DFT results

An unsupported (111) film with a thickness of 1.24 nm, made of TiSi2 (Fddd, #70) (a<b<c axis convention, 20 atomic layers, both sides ending in Si with the cut 0.28 Å above the next Si layer, ordered layer of adsorbed H (4.4 atoms/nm²) on the top surface) was studied in RPBE on rescaled r2SCAN geometries (remark: this method missed its lab check on elements' work functions), where its mean work function φ (upper and lower surfaces) equals 4.66 eV.